Q: What does HSE06 on r2SCAN geometries give for a Zn atom (bonded to 3 O and 1 H; to 4 O without the defect; 1.72 Å from the defect) at an O vacancy holding one H (charge -1; as H on metal; the missing O was bonded to 2 In and 2 Zn; nearest metals Zn at 1.7 Å, Zn at 1.9 Å, In at 2.7 Å, In at 2.7 Å and Ga at 3.2 Å) in amorphous InGaZnO₄ cooled from the melt at 270 K/ps (remark: such values missed their lab check; a learned potential made the glass; metals trap two of the electrons, and in HSE06 such forms are almost never as stable as charge +1; includes a lasting rearrangement of the glass)?
A: The quadrupole coupling C_Q of ⁶⁷Zn is 28.6 MHz.